r2SCAN on HSE06 geometries predicts that a substitutional Mg impurity at the Hf site complexed with a substitutional S impurity at the O site (Mg_{Hf}–S_{O}) in monoclinic HfO2 (charge +1, spin 1/2, on the O site with 3 Hf at a mean 2.08 Å, about C1 symmetry, nucleus: O with 3 Hf at 2.10 to 2.18 Å and 1 Mg at 2.13 Å, 2.92 Å from the atom with the most spin) (remark: this charge is never the stable one) has a N↑ − N↓ in the atom's Voronoi cell of 0.023 electrons.
PBEsol on HSE06 geometries gives a substitutional La impurity at the Zr site complexed with an O vacancy defect (La_{Zr}–Vac_{O}) in monoclinic ZrO2 (P21/c) (charge -2, spin 1/2, on the O site with 3 Zr at a mean 2.09 Å, about C1 symmetry, nucleus: Zr with 6 O at 2.16 to 2.46 Å, with the most spin) a N↑ − N↓ in the atom's Voronoi cell of 0.341 electrons.